First-principles data

Calculations on Ca2TaMoO6 [C2/m] with r²SCAN+U and HSE06 yield a centre of the most intense infrared absorption band of 558 cm^-1, an IR intensity of the most intense mode of 2213 km/mol, a total infrared intensity of 11775 km/mol and a maximum polar-mode LO frequency ω_LO of 766 cm^-1. With r2SCAN meta-GGA, we obtain for CuAl3As2Se2 [P-4m2] a centre of the most intense infrared absorption band of 354 cm^-1, an IR intensity of the most intense mode of 1134 km/mol, a total infrared intensity of 2306 km/mol and a maximum polar-mode LO frequency ω_LO of 405 cm^-1. With r2SCAN meta-GGA, we obtain for LaEr3S6 [P2_1/m] a centre of the most intense infrared absorption band of 184 cm^-1, an IR intensity of the most intense mode of 1273 km/mol, a total infrared intensity of 4942 km/mol and a maximum polar-mode LO frequency ω_LO of 348 cm^-1. Calculations on Rb6OBr4 [R-3c] with r²SCAN+rVV10 and r²SCAN yield a centre of the most intense infrared absorption band of 255 cm^-1, an IR intensity of the most intense mode of 642 km/mol, a total infrared intensity of 1379 km/mol and a maximum polar-mode LO frequency ω_LO of 291 cm^-1. With r2SCAN meta-GGA, we obtain for walstromite (BaCa2Si3O9) a centre of the most intense infrared absorption band of 973 cm^-1, an IR intensity of the most intense mode of 1100 km/mol, a total infrared intensity of 9643 km/mol and a maximum polar-mode LO frequency ω_LO of 1113 cm^-1. With r²SCAN+U and HSE06, we obtain for Ca2MgFe(CO3)4 [P-1] a centre of the most intense infrared absorption band of 1413 cm^-1, an IR intensity of the most intense mode of 5446 km/mol, a total infrared intensity of 15190 km/mol and a maximum polar-mode LO frequency ω_LO of 1582 cm^-1. Calculations on NaBeAs [P6_3/mmc] with r2SCAN meta-GGA yield a centre of the most intense infrared absorption band of 582 cm^-1, an IR intensity of the most intense mode of 798 km/mol, a total infrared intensity of 1036 km/mol and a maximum polar-mode LO frequency ω_LO of 621 cm^-1. With r2SCAN meta-GGA, we obtain for LiHoO2 [P21/c] a centre of the most intense infrared absorption band of 283 cm^-1, an IR intensity of the most intense mode of 611 km/mol, a total infrared intensity of 2795 km/mol and a maximum polar-mode LO frequency ω_LO of 708 cm^-1. Calculations on Y2Cu2O2TeSe [P4mm] with r2SCAN meta-GGA yield a centre of the most intense infrared absorption band of 361 cm^-1, an IR intensity of the most intense mode of 2867 km/mol, a total infrared intensity of 5437 km/mol and a maximum polar-mode LO frequency ω_LO of 563 cm^-1. With PBEsol+U, we obtain for Mg3VO4 [Cmmm] a centre of the most intense infrared absorption band of 405 cm^-1, an IR intensity of the most intense mode of 1145 km/mol, a total infrared intensity of 4640 km/mol and a maximum polar-mode LO frequency ω_LO of 679 cm^-1. Calculations on Ag2HgSiTe2Se2 [C2] with r²SCAN+rVV10 and r²SCAN yield a centre of the most intense infrared absorption band of 355 cm^-1, an IR intensity of the most intense mode of 386 km/mol, a total infrared intensity of 1490 km/mol and a maximum polar-mode LO frequency ω_LO of 424 cm^-1. With r²SCAN+rVV10 and r²SCAN, we obtain for Ag3VSeS3 [R3m] a centre of the most intense infrared absorption band of 396 cm^-1, an IR intensity of the most intense mode of 427 km/mol, a total infrared intensity of 590 km/mol and a maximum polar-mode LO frequency ω_LO of 407 cm^-1.